rupture of the silicon–carbon bond of the low-k organosilicate model compound SiF$_{3}$-CH$_{3}$ by HF in an aqueous medium, 1 further explicit water, etchant at 1 mol/L, associative path by PBE0-D3(BJ)/SMD//B3LYP-D4 (remark: this method missed its lab check) → G$_{rel}$ of the reactant complex (RC) at 25 °C, with the infinitely separated reactants set to zero 28.2 kJ mol⁻¹, ΔG of the adduct intermediate with respect to the separate reactants at 25 °C 54.5 kJ mol⁻¹, Gibbs energy of the second transition state relative to the separated reactants (Si-O forms, Si-C breaks and H transfer, 25 °C) 143.1 kJ/mol, Gibbs energy ΔG of the post-reactive complex relative to the reactants at infinite separation (25 °C) -45.4 kJ mol⁻¹
boron–neon neutral-atom pair in isolation, lowest electronic state found, spin-unrestricted by scalar-relativistic LDA (remark: unlike r2SCAN's) → number of unpaired electrons (n$_{α}$ − n$_{β}$) at r = 0.15 Å 1, number of unpaired electrons (n$_{α}$ − n$_{β}$) at r = 0.35 Å 1
Cu1 Ga1 Zr1 (space group P6$_{3}$/mmc, hexagonal), r2SCAN structure by LAK + Boltzmann transport with a constant mean free path (remark: not checked against measurements; the lattice has imaginary phonons at 295 K in one or more functionals) → orbital magnetoresistance with the field perpendicular to the current (three-axis average, field × mean free path = 100 T nm) 1.8 %, orbital magnetoresistance with the field perpendicular to the current (three-axis average, field × mean free path = 1000 T nm) 37 %, ordinary (orbital) longitudinal magnetoresistance averaged over three axes at a field–mean-free-path product of 100 T nm 1.1 %, ordinary (orbital) longitudinal magnetoresistance averaged over three axes at a field–mean-free-path product of 1000 T nm 18 %
ethanethiol on the clean Ru(0001) surface, coverage 0.99 per nm², reacted: split into C2H5S (on Ru) and H (on Ru), 1 S-H bond opened by r²SCAN+rVV10 (remark: this method missed its lab check; other products may be lower) → reactive adsorption energy E$_{ads}$ vs. gas-phase adsorbate (more negative = stronger binding) -3.37 eV
amorphous InGaZnO4 of low density (5.24 g/cm³), O atom (bonded to 1 In, 1 Ga and 1 Zn; 3.24 Å from the defect) at interstitial H (charge -1; as a hydroxyl; nearest metals Ga at 2.5 Å, In at 2.8 Å, Zn at 3.1 Å, Ga at 3.2 Å and Zn at 5.4 Å) by r²SCAN (remark: such values missed their lab check; a learned potential made the glass; it may ionize in a larger cell; metals trap two of the electrons, and in HSE06 such forms are almost never as stable as charge +1; includes a lasting rearrangement of the glass; the sign means little, as η is near 1) → oxygen-17 quadrupolar coupling C_Q -4.31 MHz, EFG asymmetry parameter η 0.98
surface reaction SiCl$_{3}$CH$_{3}$_ads → CH$_{3}$_ads + SiCl$_{3}$_ads on tetragonal WSi$_{2}$(112), Si termination by harmonic transition-state theory on r²SCAN+rVV10//rev-vdW-DF2 (remark: the same calculation in rev-vdW-DF2 missed its lab check on barriers; only an estimate, as no saddle converged) → log10 of the forward rate constant in s⁻¹ at 200 °C -10.1, log10 of the forward rate constant in s⁻¹ at 300 °C -6.1, log10 of the forward rate constant in s⁻¹ at 400 °C -3.2, log10 of the site-normalized backward rate constant in s⁻¹ at unit coverages, 300 °C -17.2, log10 of the reactive uptake coefficient per gas-surface collision at T = 300 °C -18.5
hydroxylated α-cristobalite SiO$_{2}$(101) (single silanols, 4.9 OH/nm²), band of the Si-O stretch of OH bonded to Hf and Si (mixed with the motion of the slab's own bonds; one mode per cell) at the reacting site after the step Hf-O-H* + ZrCl4 → Hf-O-ZrCl3* + HCl (earlier: HfCl4 binds at O-H and loses Cl as HCl, then H2O replaces the grafted group's Cl with OH, releasing HCl (three times)), 1.6 nm² cell by r²SCAN+rVV10 (remark: not checked against measurements; the product may have lower forms; less sure, as it couples to atoms that were held) → I$_{IR}$ per cell (E ⊥ surface) 9.4 km/mol
wurtzite Al0.75Sc0.25N with La on 8.33% of the cation sites, (0001) film at -1% biaxial strain, one quasi-random Al32Sc12La4N48 cell by r²SCAN (remark: not checked against measurements) → stiffened longitudinal acoustic velocity along c 8.53 km/s
gas-phase dissociative electron attachment e⁻ + Bi(vinyl) → Bi + C2H3⁻ by B2GP-PLYP-D3(BJ)//ωB97X-D3(BJ) (remark: not checked against measurements) → thermodynamic threshold energy at 0 K 1.56 eV
free-standing (011) slab of polar orthorhombic (Pca21) ZrO$_{2}$ with 8 cation layers, polar axis c, with 3 NH3 taken up on each face per 38 Å² cell by PBEsol on r²SCAN+rVV10 geometries (remark: not checked against measurements; includes the effect of the field from its faces' net charge; it may have no barrier to the lower form; only metastable) → slab energy in excess of the bulk crystal and free NH$_{3}$ at 0 K, divided by the total area of both surfaces 0.385 J m-2, E$_{form}$ from bulk monoclinic P21/c and free molecular NH$_{3}$ at 0 K 166.0 meV per cation
gas-phase dissociation GeMe(vinyl) → Ge(vinyl) + CH3 by r²SCAN-D4//ωB97X-D3(BJ) (remark: not checked against measurements) → ΔE$_{diss}$(0 K) 2.55 eV
bare W(110), reaction MoCl5 → MoCl4* + Cl* at a full inhibitor layer of 1,3-diisopropylimidazol-2-ylidene (bound by IiPr → C9H15N2* + ½ H2; 1.3 per nm²), 1.48 nm² cell by r²SCAN+rVV10 (remark: not checked against measurements; an unconfirmed saddle; the inhibitors move aside, over an unknown barrier) → saddle-point energy relative to the isolated reactants -6.02 eV, activation energy from the adsorbed state 0.10 eV, inhibitor-induced shift in transition-state energy (inhibited minus uninhibited surface, each at its best site) 0.74 eV